DFT (PBEsol) gives Sn2NaAgBr6 in No. 146 a θD from the mean sound velocity of 99.51 K.
HSE06 hybrid DFT gives PbNb5 in No. 65 a θD from the mean sound velocity of 308.3 K.
DFT (PBEsol) gives In2B2PSb3 in No. 156 a θD from the mean sound velocity of 255.6 K.
DFT (PBEsol) gives SnZnNa2Te4 in No. 82 a θD from the mean sound velocity of 105.1 K.
PET-OMat-S (machine-learned potential) gives Ga3In2AsSb4 in No. 44 a θD from the mean sound velocity of 220.8 K.
DFT (PBEsol) predicts that NbRuIr2 in P4/mmm has a θD from the mean sound velocity of 462.2 K.
DFT (PBEsol) gives Al2GeTe in No. 122 a θD from the mean sound velocity of 298.7 K.
PET-OMAD-S (machine-learned potential) gives InB4PAs4 in No. 82 a θD from the mean sound velocity of 519.3 K.
DFT (PBEsol) gives Hg4CdS3Te2 in No. 8 a θD from the mean sound velocity of 155.1 K.
MACE-MPA-0 (machine-learned potential) gives ThAg2Rb2O4 in No. 12 a θD from the mean sound velocity of 224.6 K.
PET-OMAD-S (machine-learned potential) predicts that AlGaPSb in No. 25 has a θD from the mean sound velocity of 322.4 K.
DFT (PBEsol) predicts that Ba4SrO5 in I4/m has a θD from the mean sound velocity of 315.9 K.